Calculated properties

amorphous Se-Sb-S-Ge (17 at.% Sb, 12.3 at.% S and 6 at.% Ge, balance Se) was studied in r2SCAN+D3 (remark: a learned potential made the glass), where its theoretical gap without tail states equals 1.53 eV.